First-principles data

CoPdPt2Cu10 [Pm]
functional: BLYP
remark: doubtful: it includes the strain energy of another functional's geometry
ΔHf: 0.1 eV per atom

Pd3TlH [Pm-3m], neutral Pd vacancy, 40-atom cell
functional: MGGAC
DOS near EF (about ±0.4 eV): 0.121 states/eV per atom

monoclinic MnSbS2Br [C2/m, #12], Cr dopant on a Mn site (next to 4 Br and 2 S), x_Cr = 25%
functional: HSE
remark: doubtful
calculated largest Eg near the Fermi energy: 1.653 eV

Be17Ta2 [R-3m], neutral B interstitial, 38-atom cell, Be-rich
functional: HSE
remark: doubtful: it includes the strain energy of another functional's geometry
energy of formation: 1.8 eV

perovskite lanthanum lutetium oxide
functional: HSEsol
strong-absorption edge at α = 10 × 10⁴ cm⁻¹: 6.673 eV
R(589 nm): 12.05 %
n(589 nm): 2.064
589 nm extinction coefficient: 0.000
n(193 nm): 2.714
193 nm extinction coefficient: 0.015

TaNb2CN2 [P3m1], neutral Nb-on-Ta antisite (site 2 of 2), 48-atom cell, from the pure elements
functional: r2SCAN-L
remark: doubtful: it includes the strain energy of another functional's geometry
energy of formation: -0.1 eV

WCo5Al4 [P4/mmm], (101) surface, 10.9 Å film
functional: GGA-PBEsol
DOS near EF (about ±0.2 eV): 0.774 states/eV per atom

orthorhombic In2Ga3P3S3 [Pmm2, #25]
functional: PET-MAD-S 1.6 (machine-learned potential)
Voigt–Reuss–Hill shear modulus: 26.73 GPa
E_VRH: 67.70 GPa
Hill-averaged Poisson ratio: 0.267
polycrystalline longitudinal sound velocity: 4.525 km/s
polycrystalline shear wave velocity: 2.553 km/s
ΘD (elastic): 296.8 K